First-principles data

crystal, system, functional, remark, result
clean GaN(10-10), "Hf atom (in Cl3Hf; bonded to 3 Cl, and to 2 N and Ga of the surface) of the adsorbed product of the step HfCl4 → HfCl3* + Cl*, coverage 1.01 per nm²", r²SCAN ΔSCF on r²SCAN+rVV10 geometries, "not checked against measurements; the product may have lower forms; less sure, as electrons probably drifted into a level that the hole pulls down; less sure for a transition metal in a compound", Hf 4f7/2 binding energy shift relative to Hf bonded to 4 Cl in gas-phase HfCl4 -2.18 eV; final-state term of ΔBE(Hf 4f7/2) vs. gas-phase HfCl4 (reference Hf bonded to 4 Cl) -1.75 eV
α-cristobalite SiO2(101) with 4.9 single silanols per nm², "Hf atom (in AlCl3HHfO2; bonded to O and 3 Cl, and to O of the surface) of the adsorbed product of the step Al-O-H* + HfCl4 → Al-O-HfCl3* + HCl (earlier: AlMe3 monomer binds at O-H and loses Me as CH4, then H2O replaces the grafted group's Me with OH, releasing CH4 (twice)), coverage 0.61 per nm²", HSE06 ΔSCF on r²SCAN+rVV10 geometries, not checked against measurements; the product may have lower forms; less sure for a transition metal in a compound, Hf 4f7/2 binding energy shift relative to Hf bonded to 4 Cl in gas-phase HfCl4 -1.37 eV
fluorinated (-111) face of monoclinic-phase HfO2 carrying 18.3 fluorine atoms per square nanometer, "surface Hf atom (bonded to 4 F and 4 O; 2.2 Å below the adsorbate-free surface's top heavy atom) beside intact adsorbed RuO4, coverage 0.76 per nm²", PBEsol ΔSCF on r²SCAN+rVV10 geometries, "its lab check passed, but had no case like this; the surface is metastable, as it has a lower form; a bond of the surface opens; less sure for a transition metal in a compound", Hf 4f7/2 relative binding energy (substrate line set to zero) 0.97 eV
"(2×2)-O/Ru(0001) (0.25 ML, hcp hollow)", "Hf atom (bonded to 4 I, and to O and 2 Ru of the surface) of intact adsorbed HfI4, coverage 0.99 per nm²", PBEsol ΔSCF on r²SCAN+rVV10 geometries, "not checked against measurements; partly dissociated, with a bond stretched by over 18%; a bond of the surface opens; less sure for a transition metal in a compound", "ΔE_B(Hf 4f7/2) relative to Hf bound to 4 I in HfI4(g), with the adsorbate-free work function φ added to the Fermi-referenced E_B -2.31 eV"
(2×1)-reconstructed Si(100) surface with each dimer atom capped by one Cl, "Hf atom (in F4Hf; bonded to 4 F, and to Cl of the surface) of reacted HfF4 (turned into ClF4Hf (with Cl from the slab, on Si)), coverage 0.85 per nm²", PBEsol ΔSCF on r²SCAN+rVV10 geometries, "not checked against measurements; other products may be lower; less sure, as electrons probably drifted into a level that the hole pulls down; less sure for a transition metal in a compound", Hf 4f7/2 binding energy shift relative to Hf bonded to 4 F in gas-phase HfF4 -2.35 eV
clean (110) surface of tungsten, "Hf atom (in C10H10Hf; bonded to 8 C, and to 4 W of the surface) of reacted HfCp2Me2 (split into C10H10Hf (on W) and 2 × CH3 (on W)), coverage 0.88 per nm²", RPBE ΔSCF on r²SCAN+rVV10 geometries, not checked against measurements; other products may be lower; less sure for a transition metal in a compound, "core-level Hf 4f7/2 binding-energy shift (relative to Hf bonded to 12 C in gaseous HfCp2Me2, after adding the adsorbate-free surface's work function) -1.37 eV"
clean (111) surface of rhodium, "Hf atom (bonded to 4 N, and to 3 Rh of the surface) of intact adsorbed Hf(NMe2)4, coverage 1.01 per nm²", RPBE ΔSCF on r²SCAN+rVV10 geometries, not checked against measurements; less sure for a transition metal in a compound, "core-level Hf 4f7/2 binding-energy shift (relative to Hf bonded to 4 N in gaseous Hf(NMe2)4, after adding the adsorbate-free surface's work function) -0.01 eV"
"p(2×2)-O/Ir(111) (0.25 ML, fcc hollow)", "Hf atom (bonded to 4 N, and to O and Ir of the surface) of intact adsorbed Hf(NMe2)4, coverage 0.98 per nm²", RPBE ΔSCF on r²SCAN+rVV10 geometries, not checked against measurements; less sure for a transition metal in a compound, "core-level Hf 4f7/2 binding-energy shift (relative to Hf bonded to 4 N in gaseous Hf(NMe2)4, after adding the adsorbate-free surface's work function) 0.61 eV"
bare wurtzite ZnO(10-10), "Hf atom (in C9H24HfN3; bonded to 3 N, and to 2 O of the surface) of the adsorbed product of the step Hf(NEtMe)4 → Hf(NEtMe)3* + NEtMe*, coverage 0.75 per nm²", PBEsol ΔSCF on r²SCAN+rVV10 geometries, not checked against measurements; the product may have lower forms; less sure for a transition metal in a compound, Hf 4f7/2 core-level shift with respect to Hf bound to 4 N in gas-phase TEMAH 0.99 eV
AlN(0001) with 75% NH2 and 25% NH3 on the top-layer Al sites, "Hf atom (bonded to 4 Cl, and to 3 N of the surface) of intact adsorbed HfCl4, coverage 1.00 per nm²", PBEsol ΔSCF on r²SCAN+rVV10 geometries, not checked against measurements; the slab has an unscreened polarization field; less sure for a transition metal in a compound, Hf 4f7/2 binding energy shift relative to Hf bonded to 4 Cl in gas-phase HfCl4 -3.84 eV
"zinc-blende ZnS(110), with one H2S for each top Zn, a third of them split into SH and H", "Hf atom (in C6H18HfN3; bonded to 3 N, and to 2 S of the surface) of the adsorbed product of the step S-H* + Hf(NMe2)4 → S-Hf(NMe2)3* + HNMe2, coverage 0.82 per nm²", PBEsol ΔSCF on r²SCAN+rVV10 geometries, "not checked against measurements; the surface is metastable, as it has a lower form; the product may have lower forms; less sure for a transition metal in a compound", XPS chemical shift of Hf 4f7/2 with respect to Hf bonded to 4 N in TDMAHf vapor -0.20 eV
β-Si3N4 (0001) facet functionalized with NH2 at 6.0/nm² and NH at 6.0/nm², "Hf atom (in C6H18HfN3; bonded to 3 N, and to 2 N of the surface) of the adsorbed product of the step N-Hf(NEtMe)3* + NH3 → N-Hf(NH2)(NEtMe)2* + HNEtMe (earlier: Hf(NEtMe)4 binds at N-H and loses NEtMe as HNEtMe), coverage 0.67 per nm²", HSE06 ΔSCF on r²SCAN+rVV10 geometries, not checked against measurements; the product may have lower forms; less sure for a transition metal in a compound, Hf 4f7/2 core-level shift with respect to Hf bound to 4 N in gas-phase TEMAH -1.02 eV